First-principles data

- Ga1 Sb1 Se2 Te1, two-dimensional (2D) nanosheet: DFT (PBE) (remark: doubtful) ionisation energy 5.34 eV
- ordered Hf<sub>0.5</sub>Zr<sub>0.5</sub>SeTe, two-dimensional (2D) nanosheet, biaxial strain ε<sub>∥</sub> = +2.4%: DFT (PBE) ionisation energy 4.88 eV
- MoS2, sheet, -1.2% biaxial strain in its plane: DFT (PBE) ionisation energy 5.93 eV
- ordered In<sub>0.5</sub>Ga<sub>0.5</sub>NbS<sub>2</sub>Se<sub>2</sub>, two-dimensional (2D) nanosheet, cell parameters taken from ScInNb<sub>2</sub>S<sub>4</sub>Se<sub>4</sub>: PW91 ionisation energy 5.49 eV
- ordered MoSe<sub>0.5</sub>Te<sub>1.5</sub>, two-dimensional (2D) nanosheet, uniaxially strained in-plane by +1%, normal to a shortest lattice vector, remaining dimensions unchanged: HSE06 hybrid DFT (remark: doubtful) ionisation energy 5.18 eV
- Ge1 Sb2 Se1 Te3, two-dimensional (2D) nanosheet, biaxial strain ε<sub>∥</sub> = -1.5%: DFT (PBEsol) (remark: doubtful) ionisation energy 4.84 eV
- lead(II) oxide (PbO), two-dimensional (2D) nanosheet, cell parameters taken from SnO: HSE06@PBE ionisation energy 5.92 eV
- molybdenum diselenide (MoSe<sub>2</sub>), two-dimensional (2D) nanosheet, biaxial strain ε<sub>∥</sub> = -2%: LAK ionisation energy 5.45 eV